First-principles data

## amorphous SiO2 with 4.1 OH per nm², reaction O-H* + Zr(NMe2)4 → O-Zr(NMe2)3* + HNMe2 (Zr(NMe2)4 = tetrakis(dimethylamido)zirconium) at a full inhibitor layer of (dimethylamino)trimethylsilane (bound by SiMe3(NMe2) + H* → SiC3H9* + C2H7N; 2.8 per nm²), less one molecule per cell,, 1.45 nm² cell, gas at 10 Pa
transition-state theory on rev-vdW-DF2//r2SCAN+rVV10 results
remark: not checked against measurements; from a constrained structure, not a true saddle; one patch of a glass that a learned potential made; the slab has a lower form; with estimated vibrations
Arrhenius Ea of the reaction from the adsorbed state at 250 °C: 0.37 eV
log10 of the forward rate constant from the adsorbed state (s⁻¹) at 250 °C: 6.3
log10(k_rev/s⁻¹) at 250 °C: 1.8
log10 of the fraction of impinging molecules that react at 250 °C: -7.2